crystal; symmetry; case; method; remark; result
hydroxylated (101) face of α-cristobalite SiO₂ with 4.9 OH nm⁻² present as single silanols; -; band of the O-H stretch of OH bonded to Ga (one mode per cell) at the reacting site after the step Ga-O-H* + HfCl4 → Ga-O-HfCl3* + HCl (earlier: GaMe3 binds at O-H and loses Me as CH4, then H2O replaces the grafted group's Me with OH, releasing CH4 (twice)), 1.6 nm² cell; rev-vdW-DF2; "such values missed their lab check in r2SCAN+rVV10; the product may have lower forms"; vibrational frequency in the harmonic approximation 3703 cm⁻¹
bare Ru(0001); -; "band of the wag of H bonded to B and Ru (the higher in wavenumber of 2 such; one mode per cell) at the reacting site after the step BH3 → BH2* + H*, 1.0 nm² cell"; rev-vdW-DF2; "such values missed their lab check in r2SCAN+rVV10; the product may have lower forms"; vibrational frequency in the harmonic approximation 609 cm⁻¹
monoclinic HfO2; P21/c; Ca on Hf's site next to S on O's site, charge +4, at a 3-fold site of O, C1 symmetry, local vibrational mode: the 3rd highest of 3; HSE06 at r²SCAN's lattice; "its lab check passed, but had no case like this; the structure may be metastable in r2SCAN; may lie within the host's longitudinal optical band"; vibrational frequency in the harmonic approximation 911 cm⁻¹
(0001) surface of β-Si₃N₄ bearing 6.0 NH₂ and 6.0 NH per square nanometer; -; "band of the antisymmetric N-H stretch of weakly hydrogen-bonded NH2 bonded to Hf and Si (mixed with the N-H stretch of weakly hydrogen-bonded NH bonded to two Si; one mode per cell) at the reacting site after the step N-H* + Hf(NMe2)4 → N-Hf(NMe2)3* + HNMe2, 1.5 nm² cell"; r²SCAN+rVV10; "such values missed their lab check in r2SCAN+rVV10; the product may have lower forms"; "vibrational frequency in the harmonic approximation 3528 cm⁻¹; harmonic wavenumber ν̃ of the deuterated analogue (D instead of H) 2594 cm⁻¹"